Simulation summary

When Sr2CuCoN2 (space group Pmmm, #47) is calculated with r²SCAN, the E_f is -0.55 eV per atom.

When Na2HfSi4O11 (space group C2/c, #15) is calculated with r²SCAN, the E_f is -3.03 eV per atom.

We ran r2SCAN+rVV10 on FrH2 (space group C2/m) and found that its E_f is -0.13 eV per atom.

We ran r²SCAN on Fe2Ni3Pd3 (space group Pmmm, #47) and found that its E_f is -0.10 eV per atom.

We ran r2SCAN+U+rVV10 on KCuFe2Cl8 (space group P-3, #147) and found that its E_f is -1.18 eV per atom.

We ran r2SCAN+rVV10 on AgPbBrCl2 (space group P21/m) and found that its E_f is -1.00 eV per atom.

We ran r²SCAN on Hf4N5 (space group I4/m, #87) and found that its E_f is -1.85 eV per atom.

We ran r²SCAN on CrFePd4 (space group P4/mmm, #123) and found that its E_f is -0.16 eV per atom.

We ran r²SCAN on LaHfGe (space group I4/mmm, #139) and found that its E_f is -0.68 eV per atom.

We ran r2SCAN+U+rVV10 on HgMnTiI6 (space group P312, #149) and found that its E_f is -0.66 eV per atom.

We ran r2SCAN+rVV10 on Fr3OI (space group P63/mmc, #194) and found that its E_f is -1.43 eV per atom.

When BaAg2ZnSn (space group Imm2) is calculated with r²SCAN, the E_f is -0.32 eV per atom.

When Ca2SnAs2 (space group P4/mbm) is calculated with r2SCAN+rVV10, the E_f is -0.92 eV per atom.

When Ti3NbIn2 (space group P-3m1, #164) is calculated with r²SCAN, the E_f is -0.23 eV per atom.

We ran r2SCAN+U on Li2Cu3(SeO3)2(SeO4)2 (space group C2/c, #15) and found that its E_f is -1.10 eV per atom.

We ran r²SCAN on Sc6C2Sb3 (space group I4/mmm, #139) and found that its E_f is -0.92 eV per atom.

When Li3DySb2 (space group P-3m1) is calculated with r²SCAN, the E_f is -0.97 eV per atom.

We ran r2SCAN+U on copper cobaltite (space group I41/amd, #141) and found that its E_f is -1.10 eV per atom.

We ran r2SCAN+rVV10 on Zn3PCl3 (space group Pm) and found that its E_f is -1.00 eV per atom.

When SnW2O8 (space group P2/c, #13) is calculated with r²SCAN, the E_f is -2.12 eV per atom.

When Y2PoSe2 (space group Immm, #71) is calculated with r2SCAN+rVV10, the E_f is -1.89 eV per atom.

We ran r2SCAN+rVV10 on CsMnP2Se7 (space group C2, #5) and found that its E_f is -0.51 eV per atom.

When RaNiF4 (space group Cmc21) is calculated with r2SCAN+U, the E_f is -3.23 eV per atom.

When CsTl2F3 (space group Pmc21, #26) is calculated with r2SCAN+rVV10, the E_f is -2.20 eV per atom.

We ran r²SCAN on LaRhPdSn2 (space group P4/nmm, #129) and found that its E_f is -0.84 eV per atom.

We ran r2SCAN+rVV10 on Cd3PI2Cl (space group Pm, #6) and found that its E_f is -0.62 eV per atom.

When Sc4AgAl (space group C2/m, #12) is calculated with r²SCAN, the E_f is -0.23 eV per atom.

When Hf2NbSb (space group P4/mmm) is calculated with r²SCAN, the E_f is -0.38 eV per atom.

We ran r²SCAN on CaMg3Zn (space group P21/m, #11) and found that its E_f is -0.12 eV per atom.

When Na2CrSe3 (space group C2/m, #12) is calculated with r²SCAN, the E_f is -0.97 eV per atom.

When Ag2AuGa8 (space group C2/m) is calculated with r²SCAN, the E_f is 0.04 eV per atom.

We ran r²SCAN on Gd3ScO (space group Pm-3m, #221) and found that its E_f is -1.17 eV per atom.